DFT results

Compound & Case & Method & Remark & Smallest of the three pseudocubic lattice parameters [Å] & Intermediate pseudocubic lattice constant [Å] & Longest cell edge in the pseudocubic setting [Å] \\
\hline
Al/Ta co-doped orthorhombic Pbcn HfO2 with 6.25% Al and 6.25% Ta on the cation sites & clamped to the polar phase's (001) plane at 0% biaxial strain, in its own lowest orientation, one quasi-random Hf28Al2Ta2O64 cell & DFT-LDA & not checked against measurements & 4.941 & 5.178 & 5.507 \\
Hf0.5Zr0.5O2 (polar orthorhombic, No. 29) doped with Y and Ta on 6.25% and 6.25% of the cation sites respectively & clamped to the polar phase's (001) plane at -2% biaxial strain, in its own lowest orientation, one quasi-random Hf14Zr14Y2Ta2O64 cell & r2SCAN meta-GGA & not checked against measurements & 4.960 & 5.167 & 5.290 \\
polar orthorhombic (Pca21) ZrO2 with La on 6.25% of the cation sites and compensating vacancies on 1.56% of the O sites & clamped to the polar phase's (111) plane at +1% biaxial strain, in its own lowest orientation, one quasi-random Zr30La2O63 cell & r2SCAN+rVV10 & not checked against measurements & 5.107 & 5.147 & 5.320 \\
antipolar orthorhombic (Pbca) ZrO2 with Sn on 6.25% of the cation sites & clamped to the polar phase's (001) plane at -2% biaxial strain, in its own lowest orientation, one quasi-random Zr30Sn2O64 cell & r2SCAN+rVV10 & not checked against measurements & 4.956 & 5.170 & 5.259 \\
orthorhombic antipolar Hf0.25Zr0.75O2 (space group No. 61, Pbca) containing lanthanum on 6.25% of its cation sites and charge-balancing oxygen vacancies on 1.56% of its O sites & stress-free, one quasi-random Zr23Hf7La2O63 cell & DFT (PBEsol) & not checked against measurements & 5.044 & 5.110 & 5.268 \\
scandium and fluorine co-doped monoclinic Hf0.5Zr0.5O2 (P21/c) with cation-site and anion-site dopant fractions of 3.12% and 1.56% respectively & stress-free, one quasi-random Zr16Hf15ScO63F cell & r2SCAN meta-GGA & not checked against measurements & 5.138 & 5.198 & 5.316 \\
monoclinic Hf0.75Zr0.25O2, space group P21/c, with Ti substituted on 3.12% of the cation sublattice & stress-free, one quasi-random Hf23Zr8TiO64 cell & HSE06 hybrid DFT & not checked against measurements & 5.123 & 5.170 & 5.303 \\
orthorhombic antipolar HfO2 (space group No. 61, Pbca) containing lutetium on 6.25% of its cation sites and charge-balancing oxygen vacancies on 1.56% of its O sites & clamped to the polar phase's (111) plane at 0% biaxial strain, in its own lowest orientation, one quasi-random Hf30Lu2O63 cell & DFT-LDA & not checked against measurements & 4.965 & 5.029 & 5.182 \\